With r2SCAN meta-GGA, we obtain for LiLaMnGe2 (I-4m2) a magnetic moment of 0.80 μ_B/atom.

With r2SCAN meta-GGA, we obtain for Gd₂O₂(CO₃) (Cmcm, no. 63) a density of 6.67 g cm⁻³ and an E_coh of 6.72 eV atom⁻¹.

With r2SCAN meta-GGA, we obtain for tetragonal ZrOS (P4/nmm) a formation energy of -2.77 eV atom⁻¹.

With r2SCAN meta-GGA, we obtain for KI (P6₃/mmc, no. 194) a magnetic moment of 0.00 μ_B/atom.

With r2SCAN meta-GGA, we obtain for LuCd2 (P6/mmm) a magnetic moment of 0.00 μ_B/atom.

With DFT (PBE), we obtain for TiMnNi₂Ga₂ (P6₃/mmc, no. 194) a highest magnetic moment on any atom of 2.71 Bohr magnetons, a μ_0M of 0.31 T, an absolute spin polarisation at the Fermi level of 0.0 % and an energy change from FM to the most stable non-FM ordering of 41 meV per magnetic atom.

With r2SCAN meta-GGA, we obtain for topaz (Al₂SiO₄F₂) a magnetic moment of 0.00 μ_B/atom.

With vdW-DF-cx, we obtain for SrGe₂Br₆ (R3, no. 146) a computed ΔE (lowest direct gap − fundamental gap, free-standing 1L) of 0.12 eV, an ionisation energy of a free-standing layer of 6.20 eV, a vacuum potential step across an isolated monolayer of 1.38 eV, a computed band gap increase from bulk to freestanding monolayer of 1.08 eV and a net magnetic moment per unit area of a freestanding monolayer of 0 μB per nm².